Calculations on MgBe2Te3 (Cmc21) with r²SCAN yield a formation energy of -0.63 eV/atom. Calculations on Sb(0001) in contact with HfSiO4(101) with r2SCAN+rVV10 with HSE06 band edges yield a φBn of 4.40 eV. Calculations on MgAu(100) grown on Au(100) with r2SCAN+rVV10 yield an ideal work of separation (W_sep) of 2.59 J/m2, a shortest interatomic distance across the interface of 2.62 angstrom and a work function of the film minus that of the substrate of -1.74 eV. With r2SCAN+rVV10 with HSE06 band edges, we obtain for Sn(100) in contact with ThO2(110) a φBn of 2.62 eV. Calculations on the Mn4FeGa3(2-1-12) surface (P-31m) with r²SCAN yield a surface energy σ of 1.53 J/m2. Calculations on InSe(0001) [P-6m2] contacted by Cu(111) with r2SCAN+rVV10 with HSE06 band edges (remark: this method failed a lab check: a barrier's change between two metals on one substrate) yield a φBn of -0.118 eV and a φBp of 1.22 eV. Calculations on LaTaO4(001) contacted by Sc3InN(110), fit 2 with r2SCAN+rVV10 with HSE06 band edges (remark: this method failed a lab check: a barrier's change between two metals on one substrate) yield a φBn of 0.589 eV and a φBp of 4.41 eV. Calculations on TiN(100) grown on SrHBr(001) with r2SCAN+rVV10 yield a shortest interatomic distance across the interface of 3.01 angstrom and an interfacial dipole energy of 0.161 eV. Calculations on VSi2 on Si(111) with r2SCAN with HSE06 band edges yield a φBn of 0.552 eV and a φBp of 0.567 eV. In experiments on VSi2 on Si, the Schottky barrier for electrons is 0.64 eV (n-type Si). With r2SCAN+rVV10 with HSE06 band edges, we obtain for Xe(111)/GdTaO4(010) (remark: 4f levels left out) a VBO (film relative to the substrate) of 0.349 eV and a CBO (film relative to the substrate) of 1.72 eV. Calculations on GeI2 on GaTe with HSE06 with r2SCAN's spin-orbit shift yield a calculated energy gap of the bottom layer of 2.11 eV and a calculated energy gap of the top layer of 2.66 eV. Calculations on La2O2Se(0001)/CaO(100) with r2SCAN+rVV10 with HSE06 band edges yield a VBO (film relative to the substrate) of 1.00 eV and a CBO (film relative to the substrate) of -1.05 eV.